A neutral F interstitial in Pt3TeS3Se2 (P3m1) (36-atom cell) was studied in HSE06+D3(BJ), where its DOS near EF (about ±0.4 eV) equals 0.101 states/eV per atom.

Within r²SCAN+SOC, the (001) surface of CsF2 (I4/mmm) (14.2 Å film) is found to have an ionization potential (IP) of 7.44 eV.

Within DFT-r2SCAN, a Pt atom occupying a Pd lattice site (next to 2 Cu, 3 In and 7 Pd) in monoclinic Pd₄CuIn (C2/m, no. 12) (1 in every 24 substituted) is found to have a DOS near EF (about ±0.4 eV) of 0.491 states/eV per atom.

Within SevenNet-l3i5 (machine-learned potential), ZrNbAlC (P-6m2) is found to have a VRH shear modulus G of 67.71 GPa, an isotropic Young's modulus in the Voigt–Reuss–Hill (VRH) scheme of 174.6 GPa, a stiffness matrix element C11 of 229.1 GPa, a stiffness matrix element C12 of 89.79 GPa, a stiffness matrix element C13 of 99.35 GPa and a stiffness matrix element C33 of 207.3 GPa.

A (100)-oriented surface of tetragonal CaZn₂Al₂ (I4/mmm, no. 139) (thickness t = 4.1 Å) was studied in DFT-r2SCAN, where its work function φ equals 3.68 eV.

Within DFT-r2SCAN, an In atom occupying a Sn lattice site (site 6 of 7) in orthorhombic Sn₇Ge₂Si₅ (Imm2, no. 44) (1 in every 14 substituted) is found to have a substitution energy of -0.02 eV.

monoclinic Zr₂GaSe₃S (C2/m, no. 12) was studied in BLYP, where its DOS near EF (about ±0.4 eV) equals 0.348 states/eV per atom.

Within DFT-PBEsol, hexagonal Hf₆PtTe₂ (P6̄2m, no. 189) is found to have a min. optical phonon freq. at Γ (imag. as negative) of 73.91 cm-1.